Simulation summary

1. Ga3Mo(NO2)4(NO3)16 (space group P1), (121) surface: r2SCAN+rVV10 (remark: perhaps lowered by a distortion) surface energy σ 0.21 J/m²
2. Ag12GaAl11Se12S12 (space group P1): r2SCANh total magnetic moment per atom 0.00 Bohr magnetons per atom
3. CdSiN2 (space group No. 33): DFT-r2SCAN formation energy per atom -0.73 eV/atom
4. CrZn7Cd16Mg8Se32 (space group No. 5): r2SCAN+rVV10 D_calc 4.97 g/cm3, ΔE vs. competing phases 26 meV atom⁻¹, cohesion energy 3.06 eV/atom